ScAlTe3 (Pnma), no spin by r2SCAN+rVV10 => mean atomic volume 32 Å3/atom